As measured, unstrained BiFeO3 (R3c) has a density of 8.4 g/cm³. As measured, unstrained BiFeO3 (rhombohedral perovskite, R3c) has a = 5.56, c = 13.75 Å (298 K, X-ray diffraction). Within PBEsol, BiFeO3 (R3c, no. 161) (ε_biax = +1.5% in the (0001) plane) (remark: not the ground state) is found to have a unit-cell edge length a of 5.542 Å, a lattice parameter c of 13.18 Å, a density ρ of 8.892 g/cm^3, an average nearest-neighbor distance of 2.044 Å, a d_min(Bi–first shell) of 2.376 Å and a maximum distance from Bi to its first-shell neighbors of 2.447 Å.
Y2WN2O2 (P-6m2, no. 187) (at p = 2.5 GPa) was studied in r²SCAN, where its atomic volume equals 13 Å³/atom.